Simulation summary

rev-vdW-DF2 run on hexagonal In2AlB3P6 [#174] (remark: doubtful) finished: density of states within about 0.4 eV of the Fermi level = 0.078 states/eV per atom
PBEsol run on Ba [P6/mmm] finished: density of states within about 0.4 eV of the Fermi level = 1.652 states/eV per atom, energy relative to the bcc structure = 171.6 meV/atom
r2SCAN run on orthorhombic SnGeTe4 [#36], +0.75% biaxial strain in the (010) plane finished: density of states within about 0.4 eV of the Fermi level = 0.385 states/eV per atom
LDA run on orthorhombic TaMoSe4 [#59], +3% biaxial strain in the (010) plane (remark: doubtful) finished: density of states within about 0.4 eV of the Fermi level = 0.465 states/eV per atom
LDA (VWN) run on Ti2TaCo3 [Cm] finished: density of states within about 0.4 eV of the Fermi level = 1.004 states/eV per atom
PBE run on WMo2VTe8 [Pmm2] (remark: doubtful) finished: density of states within about 0.4 eV of the Fermi level = 0.319 states/eV per atom
rev-vdW-DF2 run on trigonal Ga3B3N4P2 [#156], at 3 GPa finished: density of states within about 0.4 eV of the Fermi level = 0.258 states/eV per atom
LDA run on NbMoO4 [C2/m], -1.2% biaxial strain in the (010) plane finished: density of states within about 0.4 eV of the Fermi level = 0.273 states/eV per atom
PBE+D3(BJ) run on tetragonal Ca3AsPO7 [#107] finished: density of states within about 0.4 eV of the Fermi level = 0.103 states/eV per atom
r2SCAN+SOC run on hexagonal Ti2Al3C4 [#194] finished: density of states within about 0.4 eV of the Fermi level = 0.154 states/eV per atom
optB88-vdW run on Ti2TaNbSi8 [Cm], -0.5% uniaxial strain along [001] finished: density of states within about 0.4 eV of the Fermi level = 0.391 states/eV per atom
r2SCAN run on trigonal NbSi2C3 [#156], -2.4% biaxial strain in the (11-20) plane finished: density of states within about 0.4 eV of the Fermi level = 0.265 states/eV per atom, energy relative to the unstrained cell = 19.85 meV/atom, mean in-plane stress, positive in tension = -11.50 GPa
PBE run on IrAl5Cu [P-6m2] finished: density of states within about 0.4 eV of the Fermi level = 0.404 states/eV per atom
AM05 run on rhombohedral Hf3Ti4N7 [#166], at 4 GPa finished: density of states within about 0.4 eV of the Fermi level = 0.366 states/eV per atom
LDA run on Sn6C5Ge [P3m1] (remark: doubtful) finished: density of states within about 0.4 eV of the Fermi level = 0.157 states/eV per atom
vdW-DF-cx run on cuprokalininite (CuCr2S4), at 5 GPa finished: density of states within about 0.4 eV of the Fermi level = 0.393 states/eV per atom, spin polarisation near the Fermi level = 80.76 %, largest spin moment on one atom = 2.579 μB
LDA run on hexagonal TaW2MoS8 [#187], +1% biaxial strain in the (0001) plane finished: density of states within about 0.4 eV of the Fermi level = 0.176 states/eV per atom
vdW-DF-cx run on monoclinic FeZnSSe [#8], +2.4% biaxial strain in the (001) plane, other dimensions held (remark: doubtful) finished: density of states within about 0.4 eV of the Fermi level = 0.724 states/eV per atom
RPBE run on hexagonal Mn5Si3 [#193], -1% uniaxial strain along [11-20] finished: density of states within about 0.4 eV of the Fermi level = 1.149 states/eV per atom
LDA run on CdSn5Se6 [Cmm2] finished: density of states within about 0.4 eV of the Fermi level = 0.223 states/eV per atom
PBE run on monoclinic HfTaC2 [#8], -2% biaxial strain in the (001) plane finished: density of states within about 0.4 eV of the Fermi level = 0.254 states/eV per atom, energy relative to the unstrained cell = 20.23 meV/atom, mean in-plane stress, positive in tension = -14.18 GPa
PBE run on NiAgAl3 [P3m1], +2.4% biaxial strain in the (0001) plane finished: density of states within about 0.4 eV of the Fermi level = 0.237 states/eV per atom, energy relative to the unstrained cell = 12.95 meV/atom, mean in-plane stress, positive in tension = 5.313 GPa
WC run on Zr6AlSiC4 [P-6m2] finished: density of states within about 0.4 eV of the Fermi level = 0.295 states/eV per atom
PBE run on monoclinic TiVO4 [#14] finished: density of states within about 0.4 eV of the Fermi level = 0.413 states/eV per atom, spin polarisation near the Fermi level = 88.41 %, largest spin moment on one atom = 0.910 μB